Task: estimate the r²SCAN+rVV10 result for the etch step (*O)2SiF2 + SF4(g) → (*O)SiF3 + *OSF3 (SF4 breaking the Si-O back bond; once the site has reacted with 1 HF) on amorphous SiO2 with 4.1 OH per nm² (at the Si that starts bonded to F at 1.57, F at 1.58, O at 1.59 and O at 1.61 Å, whose 1.61 Å bond breaks, 1.45 nm² cell) (remark: one patch of a glass that a learned potential made; one site of one small amorphous model; the surface is metastable, as it has a lower form; charges from the smooth valence density).
Answer: Σq_Bader (gas-derived atoms, products adsorbed) -0.31 e